Simulation summary

ordered Hf0.4Zr0.6N (R-3m) / LDA / DOS within ~0.2 eV of E_F 0.324 states/eV per atom
Cd2PdIn (F-43m) / WC / DOS within ~0.2 eV of E_F 0.262 states/eV per atom / ⟨v_F⟩ 11.23 10⁵ m/s
SrCu4As2 (R-3m), -3% biaxial strain in the (0001) plane / MS2 / DOS within ~0.2 eV of E_F 0.284 states/eV per atom
Sr2WReO6 (Fm-3m) / PBE / DOS within ~0.2 eV of E_F 0.308 states/eV per atom
GePbCSn (R3m) / rev-vdW-DF2 / DOS within ~0.2 eV of E_F 0.211 states/eV per atom / ⟨v_F⟩ 4.943 10⁵ m/s
TiMoRh3Co3 (P4mm), +1.6% biaxial strain in the (001) plane / PBE / DOS within ~0.2 eV of E_F 0.873 states/eV per atom
IrSn2 (Fm-3m) / r2SCAN / DOS within ~0.2 eV of E_F 0.414 states/eV per atom / ⟨v_F⟩ 7.856 10⁵ m/s / polycrystalline shear modulus in the Voigt-Reuss-Hill approximation 36.75 GPa / modulus of elasticity (Hill average) 100.8 GPa / elastic constant C11 186.1 GPa / elastic constant C12 103.7 GPa
B19 WIr (Pmma), +1.12% shear strain between [001] and [010] / LDA (VWN) / DOS within ~0.2 eV of E_F 0.626 states/eV per atom / ⟨v_F⟩ 5.757 10⁵ m/s
TaMoN (P4/nmm) / r2SCAN+rVV10 / DOS within ~0.2 eV of E_F 0.250 states/eV per atom
TaZrSi2 (Pmc21) / PBE / DOS within ~0.2 eV of E_F 0.432 states/eV per atom
SnVS3Se (P3m1) / PBE+D3(BJ) / DOS within ~0.2 eV of E_F 0.544 states/eV per atom / near-E_F spin polarization -31.86 % / largest local spin magnetic moment μ_spin 0.285 μ_B
TiNbMo2N4 (Cm), at 4.5 GPa / PBE / DOS within ~0.2 eV of E_F 0.460 states/eV per atom